Simulation summary

| Formula | Case | Method | Remark | Core-level Al 2p3/2 binding-energy shift (relative to Al bonded to H and 2 C in gaseous AlHMe2) [eV] |
|---|---|---|---|---|
| clean α-Al2O3(0001) slab | Al atom (in CH3Al; bonded to C, and to 3 O of the surface) of reacted AlHMe2 (split into CH3Al (on O), H (on Al) and CH3 (on Al)), coverage 0.73 per nm² | PBEsol ΔSCF on r²SCAN+rVV10 geometries | not checked against measurements; other products may be lower | -1.02 |